DFT results

crystal  symmetry  system  method  remark  result
H-passivated Si(001)-2×1, except at the reaction site, with a single subsurface As atom just below that site  -  reaction Ge2H6(g) → GeH3* + GeH3* (dissociative adsorption) at the two atoms of one dimer (bare Si and bare Si), in-plane supercell area 2.36 nm²  transition-state theory on r²SCAN+rVV10  this method missed its lab check on barriers  log10 k_ads→TS (k in s⁻¹) at 800 °C 9.4; log10 k_ads→TS (k in s⁻¹) at 1000 °C 9.9
pristine (100) surface of TiN  -  reaction Ru(EtCp)2 → C14H17Ru* + H* (by C-H scission, on the surface's metal atoms; Ru(EtCp)2 = bis(ethylcyclopentadienyl)ruthenium) at a full inhibitor layer of butyltrihydroxysilane (bound by Si(nBu)(OH)3 → SiC4H11O3* + ½ H2; 5.6 per nm²), 1.78 nm² supercell, gas pressure 10 Pa  transition-state theory on r²SCAN+rVV10  not checked against measurements; a surface atom is drawn up, over an unknown barrier; from a constrained structure, not a true saddle; its electronic state is in doubt; the final products' energy is unknown; with estimated vibrations  log10 of the net rate per site in s⁻¹ at 150 °C, ignoring competing reactions -100.5; log10 of the net rate per site in s⁻¹ at 250 °C, ignoring competing reactions -81.5; log10 of the net rate per site in s⁻¹ at 350 °C, ignoring competing reactions -68.5
polar Pca2₁ Hf0.5Zr0.5O2 containing Ca on 3.12% of cation sites together with compensating O-site vacancies on 1.56% of O sites  -  (111)-oriented film at +2% biaxial strain, single Zr16Hf15CaO63 special quasirandom structure, lowest unconstrained polarization-switching path found for 32 formula units  r2SCAN  not checked against measurements  switching barrier E_b 24.8 meV per formula unit
clean Ru(0001) surface  -  reaction C5H7O2* + H2 → Hacac + H* at a full inhibitor layer of acetylacetone (enol) (bound by Hacac → C5H7O2* + ½ H2; 2.5 per nm²), in-plane cell area 1.57 nm²  RPBE//r²SCAN+rVV10  r2SCAN+rVV10 missed its lab check on layers' densities and losses; the adsorbed molecule has a nearly broken bond  activation barrier from the adsorbed state 0.38 eV
La2MgCu2  P4/mbm  structure optimized with r2SCAN  PBEsol + Boltzmann transport with a constant mean free path  the same calculation in r2SCAN missed its lab check  apparent carrier concentration from the magnitude of the mean Hall coefficient at 295 K 3.54 ×10²² cm⁻³; Hall mobility per nm of mean free path at 295 K 1.12 cm²/Vs
molybdenum  Im-3m  nickel on the molybdenum sublattice at the γ_us configuration for (110) slip by 1/2[1-11]  r2SCAN  not checked against measurements  E_seg at the site nearest the fault plane, negative for binding -0.826 eV; Δγ per 1% of sites (dilute random solution estimate) -44.1 mJ/m²
4H-SiC  P63mc  Cu on Si's site, on the hexagonal site of Si, net spin 2 μB at charge +1 and 3 μB at charge 0  HSE06  the spin is unsure; such energies were too low in their lab check  vertical emission energy for radiative electron capture at charge state +1 2.86 eV; vertical photoionization energy for hole emission from charge state +1 0.28 eV
elementary step Rh(CH2CHCH2)3* → Rh(CH2CHCH2)2* + CH2CHCH2* over Rh(111) in the presence of 3.8 preadsorbed NH species per nm²  -  slab cell with a surface area of 1.57 nm²  rev-vdW-DF2  this method missed its lab check on clean surfaces' barriers; any barrier to entering the layer is left out; only an estimate, as no saddle converged  TS energy vs. gas-phase reactant -0.53 eV
SiO2/Si3N4  -  Si atom (bonded to 4 O at 1.58 to 1.75 Å; 2.6 Å from the defect's centre; 1.2 Å into the amorphous SiO2 from the interface) at an O vacancy (charge +2; 2.7 Å into the amorphous SiO2 from the interface) in a stack  HSE06 ΔSCF  atoms' shifts narrowly missed their lab check; one small model of the interface; the frozen core made Si's shifts 12% too large in test molecules  Si 2p CLS vs. the same atom with the defect absent 1.95 eV
reaction Rh(SiH3)(CO)(g) + e⁻ → Rh(SiH3)⁺(g, rearranged) + CO(g) + 2e⁻  -  -  CCSD(T)//ωB97X-D3(BJ)  not checked against measurements; some of this molecule's thresholds have a large triples correction  thermodynamic energy threshold E_thr at 0 K 9.51 eV
PF3 adsorbed on Si-terminated CoSi2(111)  -  -  detailed balance with unit sticking on rev-vdW-DF2  this method missed its lab check on binding energies  log10 of the desorption rate constant in s⁻¹ at 200 °C 4.8; log10 of the desorption rate constant in s⁻¹ at 300 °C 6.9; log10 of the desorption rate constant in s⁻¹ at 400 °C 8.3
zirconium(III) nitride  Fm-3m  random distribution of H on the N sublattice, N-site fraction 24%, overall site fraction 12.0/100  r²SCAN on PBEsol geometries  -  N(E_F) 0.32 states/(eV atom)
a-InGaZnO4 (cooling rate 270 K/ps)  -  O atom (bonded to 1 In and 2 Ga; 2.64 Å from the defect) at an O vacancy (charge 0; the missing O was bonded to 2 In and 1 Ga; nearest metals Ga at 1.7 Å, In at 2.0 Å, In at 2.5 Å, Zn at 2.9 Å and In at 3.0 Å)  r2SCAN  not checked against measurements; a learned potential made the glass; with the core hole its sign may differ  initial-state contribution to the O 1s binding energy shift from the average over O atoms in the defect-free film 0.10 eV; initial-state contribution to the O 1s binding energy shift, referenced to the same atom with no defect present 0.17 eV
decomposition of chemisorbed or physisorbed CH3 to surface-bound CH2 and H on Al/Rh-terminated RhAl(110)  -  -  RPBE//rev-vdW-DF2  not checked against measurements  surface reaction energy ΔE, each adsorbate in its own cell 0.34 eV
amorphous Al2O3 with 7.2 OH per nm²  -  MoOCl4 adsorbed on a full inhibitor layer of butylphosphonic acid (bound by BuPO3H2 + OH* → PC4H10O3* + H2O; 5.4 per nm²), 1.11 nm² cell  transition-state theory on HSE06-D3(BJ)//r²SCAN+rVV10  not checked against measurements; one patch of a glass that a learned potential made; the reference layer relaxed to a lower form; the slab has a lower form; with estimated vibrations  250 °C rate constant for desorption as the intact molecule, as log10(k/s⁻¹) 12.3
4H-SiC (P63mc) with Ge on 2.08% of the C sites (1.0×10²¹ cm⁻³)  -  periodic array of neutral dopants, site beside 4 Si (quasi-cubic), at the undoped r2SCAN lattice, site symmetry 3m, no spin-orbit coupling  LAK on r²SCAN geometries  not checked against measurements; another form is close in energy, and other methods may prefer it  doping-induced shift of the lowest level of the split conduction band edge -0.106 eV; lowest-sublevel spectral weight of the split conduction band minimum (CBM) 17 %; energy of the second-lowest split conduction-band-edge level in the doped crystal relative to the undoped edge -0.023 eV; spectral weight of the second-lowest CBM-derived level 55 %; energy change from undoped to doped crystal for the third-lowest sublevel of the conduction band minimum 0.079 eV; spectral weight of the third-lowest level into which the conduction band edge splits 15 %